First-principles data

Crystal	Symmetry	Case	Theory	Result
Ga5ZnNb2	Cmmm, No. 65	lattice fixed to that of Hf2ZnGa5	PET-MAD-S 1.6 (machine-learned potential)	softest optical mode frequency at q = 0 (negative if unstable) 62.93 cm-1
cubic TiS2	-	-	HSEsol	softest optical mode frequency at q = 0 (negative if unstable) -79.61 cm-1
Au4CaBaSi4	Cmmm, No. 65	-	DFT (PBEsol)	softest optical mode frequency at q = 0 (negative if unstable) 37.75 cm-1
Zn3AuPd2	P4/mmm, No. 123	P = 10 GPa	r2SCAN meta-GGA	softest optical mode frequency at q = 0 (negative if unstable) 72.28 cm-1
PbHf2	Cmcm, No. 63	lattice fixed to that of Ti2Pb	r2SCAN meta-GGA	softest optical mode frequency at q = 0 (negative if unstable) 77.42 cm-1
Tl2AgRbBrCl3	Pm, No. 6	lattice fixed to that of RbKTl2BrCl3	r2SCAN meta-GGA	softest optical mode frequency at q = 0 (negative if unstable) 17.69 cm-1; average ε_∞ 3.292; directionally averaged long-wavelength refractive index 1.815
SrGeNb2O8	C2/m, No. 12	(001) in-plane biaxial strain of -3%	HSE06 hybrid DFT	softest optical mode frequency at q = 0 (negative if unstable) 49.32 cm-1
TaPd6In	P4/mmm	-	DFT (PBEsol)	softest optical mode frequency at q = 0 (negative if unstable) 94.91 cm-1; phonon contribution to the basal-plane electrical resistivity at 300 K 12.74 μΩ·cm; phonon-limited electrical resistivity ρ_c at 300 K 13.05 μΩ·cm; electron-phonon coupling strength λ 0.060; electron mean free path λ (300 K) 42.60 nm